DFT results

r2SCAN+rVV10 predicts that perovskite KTaO3 (stress-free, space group Pm-3m) (remark: not checked against measurements) has an average bond length at the K sites of 2.816 Å, a minimum bond length around K of 2.816 Å, a K-site ECoN of 12.0, a maximum deviation of potassium from its ideal crystallographic position of 0.00 Å, an average bond length at the Ta sites of 1.991 Å and a minimum bond length around Ta of 1.991 Å.